Computed values

When a neutral missing Ge atom (Va_Ge) in Ti3VSi2Ge2 [Pmmm] (32-atom simulation cell) is calculated with DFT-PBEsol, the density of states within about 0.4 eV of the Fermi energy is 0.743 states/eV per atom.
We ran optB88-vdW on scandium monotelluride (ScTe) [P4/nmm] and found that its density of states within about 0.4 eV of the Fermi energy is 0.733 states/eV per atom.
When a (100)-oriented surface of Na2LiPSe4 [I-4] (7.1 Å thick film) is calculated with r²SCAN+D3(BJ) (remark: doubtful: it includes the strain energy of another functional's geometry), the E_surf is 0.33 J m-2.
We ran DFT-PBEsol on a (100)-oriented surface of TaRh2Zn [I4/mmm] (8.1 Å thick film) and found that its workfunction is 4.70 eV.
We ran DFT-PBEsol on a La dopant on a Ba site (La_Ba) in BaCa2Mg [C2/m] (1/8 substitution) and found that its ΔE_sub is 0.09 eV.
We ran hybrid DFT (HSE06) on a neutral missing F atom (V_F) (site 1 of 3) in CuZnF5 [C2/c] (28 atoms per supercell, pure elements as reference) (remark: not the ground state; doubtful: it includes the strain energy of another functional's geometry) and found that its formation energy E_f is 1.68 eV.
We ran DFT (r2SCAN) on a (0001)-oriented surface of Co2PtNi3 [R-3m] (6.2 Å thick film) and found that its E_surf is 1.61 J m-2.
When Na3AgAl2B2S8 [C2] is calculated with EV93, the harmonic mean of the directional hole effective masses is 1.243 m0 and the median optical excitation energy is 6.843 eV.
We ran DFT (r2SCAN) on a neutral missing C atom (V_C) (next to 3 Nb and 3 Ta) in TiTa2NbC3 [R3m] (28-atom simulation cell) and found that its density of states within about 0.4 eV of the Fermi energy is 0.511 states/eV per atom.
We ran r²SCAN+D3(BJ) on a 2D sheet of ZrSnS4 [C2/m] (2 ML) and found that its calculated minimum direct band gap is 1.804 eV.
We ran HISS on a 2D sheet of neptunium triiodide (NpI3) [Cmcm] (1-layer) and found that its CBM depth below vacuum is 3.74 eV.
When a (100)-oriented surface of Zr3GaO [Cmcm] (3.5 Å thick film) is calculated with DFT-PBEsol, the density of states within about 0.2 eV of the Fermi energy is 1.107 states/eV per atom.